We ran PBEsol+D3(BJ) on As1 Ca1 Mg2 P1 [P3m1, trigonal] (superlattice, 3/3 stacking) (remark: doubtful: it includes the strain energy of another functional's geometry) and found that its E_form is -0.96 eV/atom.

When ordered Rb₀.₅K₀.₅MgSb [P4mm, tetragonal] is calculated with PET-OMat-S (machine-learned potential), the single-crystal elastic constant C44 is 10.05 GPa, the polycrystalline Poisson's ratio ν (Hill average) is 0.235, the polycrystalline longitudinal sound velocity is 3.320 km s⁻¹, the aggregate shear-wave velocity VS is 1.955 km s⁻¹ and the elastic-constant Debye temperature TD is 199.4 K.

When ordered AlP₀.₂₅As₀.₅Sb₀.₂₅ [P4̄2m, tetragonal] is calculated with PBEsol, the single-crystal elastic constant C13 is 52.49 GPa, the single-crystal elastic constant C33 is 104.1 GPa, the single-crystal elastic constant C44 is 48.33 GPa, the polycrystalline Poisson's ratio ν (Hill average) is 0.272, the Vickers hardness predicted by an empirical model is 5.652 GPa and the polycrystalline longitudinal sound velocity is 5.761 km s⁻¹.

When Al2 N1 P1 [P3m1, trigonal] (biaxially strained by -0.5% in the (0001) plane) is calculated with HSE06, the calculated energy gap is 0.60 eV.